Calculated properties

| crystal | space group | system | method | remark | result |
|---|---|---|---|---|---|
| dinickel silicide | Pnma | Pd diffusion via vacancies, substitutional on the Ni site, paired with a Ni vacancy, b < a < c setting | PBEsol on r2SCAN geometries | the same calculation in r2SCAN missed its lab check | diffusion activation energy at constant vacancy concentration 1.25 eV |
| gas-phase reaction Si(OCH3)3(CH2CH2CH3) + Si(OH)(OSiH3)3 → Si(OH)(OCH3)2(CH2CH2CH3) + Si(OCH3)(OSiH3)3 | - | second reactant: a molecular model of a lone silanol; surface modeled: silica | r2SCAN-D4 on a saddle from the learned potential OrbMol-v2 | not checked against measurements; DFT didn't confirm this saddle | electronic energy of the transition state for step 2 of 2 on the singlet pathway relative to the separated reactants 27.6 kJ/mol |
| ZrBr* dissociation to Zr* + Br* on Al-terminated ZrAl3(110) (D0₂₃ structure) | - | - | r2SCAN+rVV10//rev-vdW-DF2 | this method puts whole depositions too far uphill | surface reaction energy ΔE, each adsorbate in its own cell 0.74 eV |
| gaseous SbCl3(py) | - | name: trichloro(pyridine)antimony | r2SCAN-D4//ωB97X-D3(BJ) | not checked against measurements | vertical ionization potential 8.97 eV; adiabatic ionization energy 8.44 eV; EA_v 0.54 eV; adiabatic electron affinity (optimised anion fragmented but still loosely held together) 1.71 eV; E(neutral) − E(anion) at the optimised anion geometry (weakly bound fragments) 3.65 eV |
| F-terminated Si0.5Ge0.5(100)-(2×1) with one F per dimer atom | - | etch step (*Si)SiF3 + *Ge-F → *Si-*Ge + SiF4(g), where the two that stay were already bonded before the step (SiF4 leaving, with a neighbour's F; once the site has reacted with 2 F2), site: Si, initial bonds (Å): F 1.56, F 1.58, F 1.60, Si 2.33, bond broken: 2.33 Å, cell area: 1.22 nm² | HSE06-D3(BJ)//r2SCAN+rVV10 | not checked against measurements; may include the relief of strain in an etched pit; one random arrangement of the alloy | reaction energy, products adsorbed (before desorption) 0.00 eV |
| Sc-doped antipolar orthorhombic Pbca HfO2 with 12.5% Sc on the cation sites and 3.12% charge-compensating O vacancies on the O sites | - | polar-phase (001) in-plane lattice, ε_∥ = -2%, this phase in its lowest-energy epitaxial orientation, single quasirandom Hf28Sc4O62 supercell | DFT (PBEsol) | not checked against measurements | energy relative to the polar orthorhombic Pca2_1 film -38.2 meV per formula unit |
| (101)-oriented alpha-cristobalite SiO2 with 4.9 Q3 Si-OH surface sites per nm² | - | band of the symmetric Ru-C stretch of C bonded to O and Ru (one mode per cell) at the reacting site after the step O-H* + RuCpEt(CO)2 → O-Ru(C5H5)(CO)2* + C2H6, slab model with a cell area of 1.6 nm² | r2SCAN+rVV10 | such values missed their lab check in r2SCAN+rVV10; the product may have lower forms; less sure, as it couples to atoms that were held | harmonic frequency 494 cm⁻¹; ω_harm (D in place of H) 492 cm⁻¹ |
| hafnium zirconate | Pc | pair made of a La dopant on a Hf site and a Ti dopant on a Hf site, ordered alloy, lowest-energy configuration for each charge state | DD-r2SCAN | not checked against measurements | charge-state -1 relaxation volume, Fermi level pinned to the valence band edge 11.4 Å³; relaxation volume in charge state -1 with the Fermi level at the conduction band minimum 9.3 Å³; strain derivative of the defect formation energy, dE_f/dε, for biaxial tension in the (001) plane, q = -1, E_F at the VBM -213 meV/%; strain coefficient of the formation energy for uniaxial stress along [100], tension positive, charge state q = -1, E_F = VBM -60 meV/% |
| amorphous oxide of Ga and Zn in the atomic ratio 1:1 | - | O atom (bonded to 3 Ga; 3.69 Å from the defect) at interstitial H (charge -1; as H on metal; nearest metals Ga at 1.6 Å, Zn at 2.1 Å, Ga at 2.9 Å, Zn at 3.0 Å and Zn at 3.3 Å) | DFT (r2SCAN) | such values missed their lab check; a learned potential made the glass; usually not the lowest form at this charge | electric quadrupole coupling constant C_Q of the O-17 nucleus 4.33 MHz; quadrupolar asymmetry 0.65 |
| baddeleyite-type hafnium(IV) oxide | - | Ir dopant on a Hf site, charge +2, spin 3/2, about C1 symmetry, nucleus: Hf with 7 O at 2.02 to 2.40 Å, 3.39 Å from the atom with the most spin | PBEsol on HSE06 geometries | hardly checked against measurements for such a metal; the ground state is unsure; the isotropic part lacks core polarization | ¹⁷⁷Hf isotropic hyperfine parameter a_iso 5.97 MHz; axial part (A∥ − A_iso)/2 of the ¹⁷⁷Hf hyperfine tensor 0.73 MHz |
| interstitial H in amorphous In2O3 (in cells of 150 atoms) | - | sample #6, 150 atoms | r2SCAN + transition-state theory | a learned potential made the glass; not checked against measurements | proton-to-deuteron diffusion coefficient ratio at 100 °C 2.2; proton-to-deuteron diffusion coefficient ratio at 200 °C 1.9; proton-to-deuteron diffusion coefficient ratio at 300 °C 1.8; proton-to-deuteron diffusion coefficient ratio at 400 °C 1.7 |
| loss of one H atom from adsorbed CH3C(CH2)O to the Pt(111) surface, leaving CH3C(CH)O* and H* | - | - | r2SCAN+rVV10//rev-vdW-DF2 | the same calculation in rev-vdW-DF2 missed its lab check | activation barrier relative to the adsorbed reactant 0.51 eV |
| isolated neutral Lu–Ta atom pair | - | lowest-lying state found, measured from the free-atom dissociation limit | scalar-relativistic LDA | not checked against measurements | E_int at R = 0.4 Å 9839.9 eV; E_int at R = 0.45 Å 6831.4 eV; E_int at R = 0.5 Å 4824.2 eV; E_int at R = 0.6 Å 2467.3 eV; E_int at R = 0.7 Å 1314.1 eV; E_int at R = 0.8 Å 738.1 eV |
| molybdenum monocarbide | P-6m2 | Ni diffusion via vacancies, C-site species + V_C pair, chemical-potential range cut off by elemental precipitation or spontaneous vacancies, stability against other compounds not imposed | RPBE on r2SCAN geometries | the same calculation in r2SCAN missed its lab check; diffusion in real samples may be far faster | E_a for diffusion, equilibrium c_v, Mo-rich 2.96 eV; E_a for diffusion, equilibrium c_v, C-rich 3.33 eV |
| surface reaction SiH2OH* → SiH2* + OH* on tetragonal MoSi2(110) (Mo/Si termination) | - | - | harmonic transition-state theory on r2SCAN+rVV10//rev-vdW-DF2 | the same calculation in rev-vdW-DF2 missed its lab check on barriers | log10 k_fwd (s⁻¹) at 200 °C 4.2; log10 k_fwd (s⁻¹) at 300 °C 5.6; log10 k_fwd (s⁻¹) at 400 °C 6.5; log10(k_rev/s⁻¹) at 300 °C, per site at unit coverages 4.9 |
| β-Si3N4(0001) surface with 6.0 NH2 and 6.0 NH groups per nm² | - | N atom (in a molecule with no bond to the surface; bonded to 2 C and Hf; one of 4 alike) of intact adsorbed Hf(NEt2)4, coverage 0.67 × 10¹⁴ cm⁻² | HSE06 ΔSCF on r2SCAN+rVV10 geometries | its lab check passed, but had no case like this | N 1s BE (vs. E_vac of the adsorbate-free surface, one-point calibration to experiment) 401.91 eV; XPS chemical shift of N 1s from the substrate component 1.47 eV |